Within r2SCAN, CdSe (space group P63mc, no. 186) (wurtzite phase, under uniaxial tensile stress in the [10-10] direction) is found to have a transverse strain (perpendicular to the load and to [-12-10], at 22.5% tensile strain) of -5.3 %.
GaN (space group F-43m, no. 216) (under uniaxial tension along [100], all other stress components relaxed) was studied in r2SCAN, where its transverse strain (along [010], at 1% tensile strain) equals -0.3 %, its transverse strain (along [010], at 2.5% tensile strain) equals -0.8 %, its transverse strain (along [010], at 5% tensile strain) equals -1.6 %, its transverse strain (along [010], at 7.5% tensile strain) equals -2.3 %, its transverse strain (along [010], at 10% tensile strain) equals -3.0 % and its transverse strain (along [010], at 12.5% tensile strain) equals -3.5 %.
CuI (space group F-43m) (in tension along [100], other stresses relaxed) was studied in r2SCAN (remark: past the first instability in r2SCAN), where its transverse strain (perpendicular to the load and to [010], at 30% tensile strain) equals -8.4 %, its transverse strain (perpendicular to the load and to [010], at 32.5% tensile strain) equals -8.7 %, its transverse strain (perpendicular to the load and to [010], at 35% tensile strain) equals -9.0 %, its transverse strain (perpendicular to the load and to [010], at 37.5% tensile strain) equals -9.3 %, its transverse strain (perpendicular to the load and to [010], at 40% tensile strain) equals -9.5 % and its transverse strain (perpendicular to the load and to [010], at 42.5% tensile strain) equals -9.7 %.
Within r2SCAN, ZnS (space group F-43m, no. 216) (under uniaxial tension along [111], all other stress components relaxed) is found to have a transverse strain (perpendicular to the load and to [1-10], at 1% tensile strain) of -0.2 %, a transverse strain (perpendicular to the load and to [1-10], at 2.5% tensile strain) of -0.6 %, a transverse strain (perpendicular to the load and to [1-10], at 5% tensile strain) of -1.1 %, a transverse strain (perpendicular to the load and to [1-10], at 7.5% tensile strain) of -1.5 %, a transverse strain (perpendicular to the load and to [1-10], at 10% tensile strain) of -1.8 % and a transverse strain (perpendicular to the load and to [1-10], at 12.5% tensile strain) of -2.0 %.
Within r2SCAN, FeAl (space group Pm-3m, no. 221) (under uniaxial tension along [100], all other stress components relaxed) (remark: a lower, probably false magnetic state was set aside; run without spin, though a magnetic state lies lower at the highest stress) is found to have a transverse strain (perpendicular to the load and to [010], at 1% tensile strain) of -0.3 %, a transverse strain (perpendicular to the load and to [010], at 2.5% tensile strain) of -0.8 % and a transverse strain (perpendicular to the load and to [010], at 5% tensile strain) of -1.6 %.
Within r2SCAN, SiO2 (space group P41212) (α-cristobalite structure, in tension along [110], other stresses relaxed) is found to have a transverse strain (perpendicular to the load and to [001], at 1% tensile strain) of 0.0 %, a transverse strain (perpendicular to the load and to [001], at 2.5% tensile strain) of -0.1 % and a transverse strain (perpendicular to the load and to [001], at 5% tensile strain) of 0.1 %.
VC (space group Fm-3m, no. 225) (under uniaxial tension along [111], all other stress components relaxed) was studied in r2SCAN (remark: run without spin, though a magnetic state lies lower at the highest stress; past the first instability in r2SCAN), where its transverse strain (along [1-10], at 10% tensile strain) equals -1.9 %, its transverse strain (along [1-10], at 12.5% tensile strain) equals -2.3 %, its transverse strain (along [1-10], at 15% tensile strain) equals -2.7 %, its transverse strain (along [1-10], at 17.5% tensile strain) equals -3.2 %, its transverse strain (along [1-10], at 20% tensile strain) equals -3.7 % and its transverse strain (along [1-10], at 22.5% tensile strain) equals -4.3 %.
A periodically ordered alloy containing 1 N_Si per 16 Si lattice sites in Si (space group Fd-3m, no. 227) (neutral Si15N supercell, space group R3m, uniaxial tension along [111], all other stress components relaxed) was studied in r2SCAN (remark: run without spin, though a magnetic state lies lower at the highest stress; the cell distorts with no load, and only one orientation of that was followed), where its transverse strain (along [1-10], at 15% tensile strain) equals -1.4 %, its transverse strain (along [1-10], at 17.5% tensile strain) equals -1.6 % and its transverse strain (along [1-10], at 20% tensile strain) equals -1.8 %.
NbAl3 (space group I4/mmm) (D022 structure, in tension along [111], other stresses relaxed) was studied in r2SCAN (remark: past the first instability in r2SCAN), where its transverse strain (along [1-10], at 30% tensile strain) equals -1.8 %.
Within r2SCAN, CdS (space group P63mc) (wurtzite structure, in tension along [10-10], other stresses relaxed) is found to have a transverse strain (along [-12-10], at 15% tensile strain) of -5.0 %, a transverse strain (along [-12-10], at 17.5% tensile strain) of -5.3 %, a transverse strain (along [-12-10], at 19.4% tensile strain) of -5.2 %, a transverse strain (along [-12-10], at 20% tensile strain) of -5.1 % and a transverse strain (along [-12-10], at 20.3% tensile strain) of -5.1 %.
A periodically ordered alloy containing 1 Ca_W per 16 W lattice sites in W (space group Im-3m, no. 229) (W15Ca cell in Pm-3m, no net charge, uniaxial-stress tension in [100], other stress components zero) was studied in r2SCAN, where its transverse strain (perpendicular to the load and to [010], at 15% tensile strain) equals -4.3 % and its transverse strain (perpendicular to the load and to [010], at 17.5% tensile strain) equals -5.1 %.
Within r2SCAN, IrSi (space group Pnma, no. 62) (MnP prototype, b < a < c setting, [100] tensile loading, other stresses relaxed to zero) is found to have a transverse strain (along [010], at 6.2% tensile strain) of -4.2 % and a transverse strain (along [010], at 7.5% tensile strain) of -7.1 %.
MgAl2O4 (space group Fd-3m, no. 227) (spinel, [111] tension, all other stress components relaxed) was studied in r2SCAN, where its transverse strain (perpendicular to the load and to [1-10], at 1% tensile strain) equals -0.2 %, its transverse strain (perpendicular to the load and to [1-10], at 2.5% tensile strain) equals -0.5 %, its transverse strain (perpendicular to the load and to [1-10], at 5% tensile strain) equals -0.8 %, its transverse strain (perpendicular to the load and to [1-10], at 7.5% tensile strain) equals -1.2 %, its transverse strain (perpendicular to the load and to [1-10], at 10% tensile strain) equals -1.4 % and its transverse strain (perpendicular to the load and to [1-10], at 12.5% tensile strain) equals -1.6 %.
A periodically ordered alloy containing 1 Te_Ru per 16 Ru lattice sites in Ru (space group P63/mmc, no. 194) (neutral Ru15Te supercell, space group P-6m2, uniaxial tension along [0001], all other stress components relaxed) was studied in r2SCAN (remark: run without spin, though a magnetic state lies lower at the highest stress), where its transverse strain (along [2-1-10], at 1% tensile strain) equals -0.2 %, its transverse strain (along [2-1-10], at 2.5% tensile strain) equals -0.6 %, its transverse strain (along [2-1-10], at 5% tensile strain) equals -1.0 %, its transverse strain (along [2-1-10], at 7.5% tensile strain) equals -1.5 %, its transverse strain (along [2-1-10], at 8.8% tensile strain) equals -1.6 % and its transverse strain (along [2-1-10], at 10% tensile strain) equals -1.8 %.
Re (space group P63/mmc, no. 194) (under uniaxial tension along [0001], all other stress components relaxed) was studied in r2SCAN (remark: in r2SCAN the structure is unstable, or nearly so, even before it's strained), where its transverse strain (perpendicular to the load and to [2-1-10], at 1% tensile strain) equals -0.2 %, its transverse strain (perpendicular to the load and to [2-1-10], at 2.5% tensile strain) equals -0.5 %, its transverse strain (perpendicular to the load and to [2-1-10], at 5% tensile strain) equals -1.0 %, its transverse strain (perpendicular to the load and to [2-1-10], at 7.5% tensile strain) equals -1.4 %, its transverse strain (perpendicular to the load and to [2-1-10], at 10% tensile strain) equals -1.8 % and its transverse strain (perpendicular to the load and to [2-1-10], at 12.5% tensile strain) equals -2.2 %.
Within r2SCAN+rVV10, MoS2 (space group P63/mmc, no. 194) (polytype 2H, tensile axis [0001], other σ_ij = 0) is found to have a transverse strain (along [2-1-10], at 11.3% tensile strain) of -0.1 %, a transverse strain (along [2-1-10], at 11.9% tensile strain) of -0.1 %, a transverse strain (along [2-1-10], at 12.5% tensile strain) of -0.1 %, a transverse strain (along [2-1-10], at 13.1% tensile strain) of -0.1 %, a transverse strain (along [2-1-10], at 13.8% tensile strain) of -0.1 % and a transverse strain (along [2-1-10], at 15% tensile strain) of -0.1 %.
Within r2SCAN, ZnSe (space group F-43m, no. 216) (under uniaxial tension along [111], all other stress components relaxed) is found to have a transverse strain (perpendicular to the load and to [1-10], at 1% tensile strain) of -0.2 %, a transverse strain (perpendicular to the load and to [1-10], at 2.5% tensile strain) of -0.6 %, a transverse strain (perpendicular to the load and to [1-10], at 5% tensile strain) of -1.0 %, a transverse strain (perpendicular to the load and to [1-10], at 7.5% tensile strain) of -1.5 %, a transverse strain (perpendicular to the load and to [1-10], at 10% tensile strain) of -1.8 % and a transverse strain (perpendicular to the load and to [1-10], at 12.5% tensile strain) of -2.0 %.
Within r2SCAN, CoAl (space group Pm-3m, no. 221) (uniaxial tension along [111] superimposed on a constant hydrostatic tensile stress of 2 GPa, other stress components relaxed, stress and strain relative to the hydrostatic state) (remark: run without spin, though a magnetic state lies lower at the highest stress) is found to have a transverse strain (along [1-10], at 1% tensile strain) of -0.2 %, a transverse strain (along [1-10], at 2.5% tensile strain) of -0.4 %, a transverse strain (along [1-10], at 5% tensile strain) of -0.9 %, a transverse strain (along [1-10], at 7.5% tensile strain) of -1.3 %, a transverse strain (along [1-10], at 10% tensile strain) of -1.7 % and a transverse strain (along [1-10], at 12.5% tensile strain) of -2.2 %.
RuSi (space group Pm-3m, no. 221) (relaxed [111] tensile loading at a fixed hydrostatic pressure of 8 GPa, with the pressurized crystal as the stress and strain reference) was studied in r2SCAN (remark: past the first instability in r2SCAN), where its transverse strain (along [1-10], at 10% tensile strain) equals -2.9 %, its transverse strain (along [1-10], at 12.5% tensile strain) equals -3.5 %, its transverse strain (along [1-10], at 15% tensile strain) equals -4.0 %, its transverse strain (along [1-10], at 17.5% tensile strain) equals -4.6 %, its transverse strain (along [1-10], at 20% tensile strain) equals -5.2 % and its transverse strain (along [1-10], at 22.5% tensile strain) equals -5.8 %.
Within r2SCAN+rVV10, Sb2Te3 (space group R-3m, no. 166) (tetradymite structure, [2-1-10] tension, transverse and shear stresses relaxed) (remark: past the first instability in r2SCAN+rVV10) is found to have a transverse strain (perpendicular to the load and to [01-10], at 27.5% tensile strain) of -15.1 %.
AlN (space group F-43m, no. 216) (under uniaxial tension along [100], all other stress components relaxed) was studied in r2SCAN (remark: past the first instability in r2SCAN), where its transverse strain (perpendicular to the load and to [010], at 22.5% tensile strain) equals -4.3 %, its transverse strain (perpendicular to the load and to [010], at 25% tensile strain) equals -4.4 %, its transverse strain (perpendicular to the load and to [010], at 27.5% tensile strain) equals -4.5 %, its transverse strain (perpendicular to the load and to [010], at 30% tensile strain) equals -4.5 %, its transverse strain (perpendicular to the load and to [010], at 32.5% tensile strain) equals -4.4 % and its transverse strain (perpendicular to the load and to [010], at 35% tensile strain) equals -4.3 %.
A periodically ordered alloy containing 1 Si_P per 8 P lattice sites in InP (space group F-43m, no. 216) (neutral In8P7Si supercell, space group F-43m, uniaxial tension along [111], all other stress components relaxed) was studied in r2SCAN, where its transverse strain (along [1-10], at 1% tensile strain) equals -0.3 %, its transverse strain (along [1-10], at 2.5% tensile strain) equals -0.7 %, its transverse strain (along [1-10], at 5% tensile strain) equals -1.3 %, its transverse strain (along [1-10], at 7.5% tensile strain) equals -1.8 %, its transverse strain (along [1-10], at 10% tensile strain) equals -2.2 % and its transverse strain (along [1-10], at 12.5% tensile strain) equals -2.4 %.
W5Si3 (space group I4/mcm, no. 140) (structure type W5Si3, tensile axis ∥ [110], other σ_ij = 0) was studied in r2SCAN (remark: past the first instability in r2SCAN), where its transverse strain (perpendicular to the load and to [001], at 12.5% tensile strain) equals -3.4 %, its transverse strain (perpendicular to the load and to [001], at 15% tensile strain) equals -4.0 %, its transverse strain (perpendicular to the load and to [001], at 17.5% tensile strain) equals -4.6 % and its transverse strain (perpendicular to the load and to [001], at 20% tensile strain) equals -5.3 %.
Within r2SCAN, Zr (space group P63/mmc, no. 194) (under uniaxial tension along [2-1-10], all other stress components relaxed) is found to have a transverse strain (perpendicular to the load and to [0001], at 1% tensile strain) of -0.3 %, a transverse strain (perpendicular to the load and to [0001], at 2.5% tensile strain) of -0.8 %, a transverse strain (perpendicular to the load and to [0001], at 3.8% tensile strain) of -1.3 %, a transverse strain (perpendicular to the load and to [0001], at 4.4% tensile strain) of -1.5 %, a transverse strain (perpendicular to the load and to [0001], at 5% tensile strain) of -1.8 % and a transverse strain (perpendicular to the load and to [0001], at 5.3% tensile strain) of -2.0 %.
Within r2SCAN, GaSb (space group F-43m, no. 216) (under uniaxial tension along [100], all other stress components relaxed) is found to have a transverse strain (perpendicular to the load and to [010], at 30% tensile strain) of -5.8 % and a transverse strain (perpendicular to the load and to [010], at 32.5% tensile strain) of -7.0 %.
BaSnO3 (space group Pm-3m, no. 221) (cubic perovskite structure, stretched along [100] with the remaining stresses relaxed to zero) was studied in r2SCAN (remark: past the first instability in r2SCAN), where its transverse strain (perpendicular to the load and to [010], at 7.5% tensile strain) equals -1.5 %, its transverse strain (perpendicular to the load and to [010], at 10% tensile strain) equals -2.0 %, its transverse strain (perpendicular to the load and to [010], at 12.5% tensile strain) equals -2.3 %, its transverse strain (perpendicular to the load and to [010], at 15% tensile strain) equals -2.7 %, its transverse strain (perpendicular to the load and to [010], at 17.5% tensile strain) equals -3.0 % and its transverse strain (perpendicular to the load and to [010], at 20% tensile strain) equals -3.3 %.
CoSi (space group P213) (B20 structure, in tension along [111], other stresses relaxed) was studied in r2SCAN, where its transverse strain (perpendicular to the load and to [2-1-1], at 15% tensile strain) equals -3.5 %, its transverse strain (perpendicular to the load and to [2-1-1], at 17.5% tensile strain) equals -4.0 %, its transverse strain (perpendicular to the load and to [2-1-1], at 20% tensile strain) equals -4.5 %, its transverse strain (perpendicular to the load and to [2-1-1], at 22.5% tensile strain) equals -5.0 %, its transverse strain (perpendicular to the load and to [2-1-1], at 25% tensile strain) equals -5.5 % and its transverse strain (perpendicular to the load and to [2-1-1], at 27.5% tensile strain) equals -6.0 %.
Within r2SCAN, Ni3Si (space group Pm-3m) (L12 structure, in tension along [110], other stresses relaxed) (remark: past the first instability in r2SCAN) is found to have a transverse strain (along [001], at 5% tensile strain) of -2.5 %, a transverse strain (along [001], at 7.5% tensile strain) of -3.8 %, a transverse strain (along [001], at 8.1% tensile strain) of -4.2 %, a transverse strain (along [001], at 8.8% tensile strain) of -4.7 %, a transverse strain (along [001], at 9.3% tensile strain) of -5.0 % and a transverse strain (along [001], at 10% tensile strain) of -5.5 %.
ZnO (space group P63mc, no. 186) (wurtzite phase, under uniaxial tensile stress in the [2-1-13] direction) was studied in r2SCAN, where its transverse strain (perpendicular to the load and to [01-10], at 15% tensile strain) equals -8.5 %, its transverse strain (perpendicular to the load and to [01-10], at 17.5% tensile strain) equals -10.5 %, its transverse strain (perpendicular to the load and to [01-10], at 19% tensile strain) equals -12.7 %, its transverse strain (perpendicular to the load and to [01-10], at 19.6% tensile strain) equals -13.6 %, its transverse strain (perpendicular to the load and to [01-10], at 20% tensile strain) equals -14.2 % and its transverse strain (perpendicular to the load and to [01-10], at 20.3% tensile strain) equals -14.8 %.
Within r2SCAN, ZnTe (space group F-43m, no. 216) (under uniaxial tension along [110], all other stress components relaxed) is found to have a transverse strain (perpendicular to the load and to [001], at 15% tensile strain) of 0.5 %, a transverse strain (perpendicular to the load and to [001], at 17.5% tensile strain) of 0.5 %, a transverse strain (perpendicular to the load and to [001], at 20% tensile strain) of 0.7 %, a transverse strain (perpendicular to the load and to [001], at 22.5% tensile strain) of 0.9 %, a transverse strain (perpendicular to the load and to [001], at 25% tensile strain) of 1.0 % and a transverse strain (perpendicular to the load and to [001], at 27.5% tensile strain) of 1.0 %.
A periodically ordered alloy containing 1 Se_Ge per 16 Ge lattice sites in Ge (space group Fd-3m, no. 227) (neutral Ge15Se supercell, space group F-43m, uniaxial tension along [111], all other stress components relaxed) was studied in r2SCAN, where its transverse strain (along [1-10], at 1% tensile strain) equals -0.3 %, its transverse strain (along [1-10], at 2.5% tensile strain) equals -0.6 %, its transverse strain (along [1-10], at 5% tensile strain) equals -1.1 %, its transverse strain (along [1-10], at 7.5% tensile strain) equals -1.6 %, its transverse strain (along [1-10], at 10% tensile strain) equals -1.9 % and its transverse strain (along [1-10], at 12.5% tensile strain) equals -2.1 %.
Y2O3 (space group Ia-3, no. 206) (bixbyite-type, [100] tensile loading, all other stress components relaxed) was studied in r2SCAN (remark: past the first instability in r2SCAN), where its transverse strain (along [010], at 24.4% tensile strain) equals -12.4 % and its transverse strain (along [010], at 25% tensile strain) equals -13.9 %.